First-principles data

## Ag2AlGaSSe3 (P1)
BEEF-vdW results
direction-averaged hole mass mh (harmonic mean): 0.392 m0
median photon energy of the optical transitions: 5.045 eV

## M-type LuTaO4 (C2/c)
PBEsol results
direction-averaged hole mass mh (harmonic mean): 1.788 m0

## tetragonal Ca₆HfSe₆S₂ (I4/mmm, #139)
r2SCAN results
direction-averaged hole mass mh (harmonic mean): 0.591 m0
GH: 32.70 GPa
E_VRH: 80.01 GPa
enthalpy of mixing ΔH_mix from the Fm3̄m end members Ca₆HfS₈ and Ca₆HfSe₈: 8.328 meV/atom
Poisson's ratio (Voigt–Reuss–Hill average): 0.224
longitudinal sound speed in the polycrystalline material: 4.796 km s⁻¹

## monoclinic Cd₃MgS₄ (Cm, #8)
PBEsol results
direction-averaged hole mass mh (harmonic mean): 0.377 m0

## rhombohedral K₅LiSb₂ (R3̄m, #166)
WC results
remark: doubtful
direction-averaged hole mass mh (harmonic mean): 1.119 m0

## orthorhombic KPdH (Cmcm, #63)
r2SCAN results
remark: doubtful
direction-averaged hole mass mh (harmonic mean): 1.259 m0

## cubic V₄Co₄SiGe₃ (P4̄3m, #215)
PBEsol results
remark: doubtful
direction-averaged hole mass mh (harmonic mean): 1.406 m0

## orthorhombic SrSn₂O₃ (Cmcm, #63)
AM05 results
direction-averaged hole mass mh (harmonic mean): 0.224 m0

## monoclinic Ga₂B₃P₅ (Cm, #8)
PBEsol results
direction-averaged hole mass mh (harmonic mean): 0.280 m0
median photon energy of the optical transitions: 4.952 eV

## monoclinic InRhF₆ (C2/m, #12)
SCAN results
remark: doubtful
direction-averaged hole mass mh (harmonic mean): 7.849 m0

## orthorhombic Cd₅Se₂STe₂ (Imm2, #44)
PBEsol results
remark: doubtful: the gap is so narrow that the bands may be inverted
direction-averaged hole mass mh (harmonic mean): 0.413 m0

## trigonal Ca₂In₂S₅ (P3̄m1, #164), two-dimensional crystal, 2 layers
LDA results
direction-averaged hole mass mh (harmonic mean): 0.467 m0